First-principles data

When Na2PdNiO4 in P2/m, monoclinic (magnetic ordering: UUD) is calculated with mBEEF, the net magnetization is 0.1 Bohr magnetons per atom.

When HfPdPb in Pnma, orthorhombic is calculated with PBEsol, the DOS near E_F (about ±0.4 eV) is 0.538 states/eV per atom.